DFT results

Within r²SCAN, a 2D sheet of W<sub>3</sub>S<sub>5</sub>Se (uniaxial strain ε<sub>xx</sub> = +0.75%, x ∥ shortest lattice vector) is found to have a m<sub>e</sub>* of 0.30 m₀. Ge<sub>2</sub>SiN<sub>4</sub> [P2<sub>1</sub>/m, #11] was studied in PBE+D3(BJ), where its m<sub>e</sub>* equals 0.36 m₀.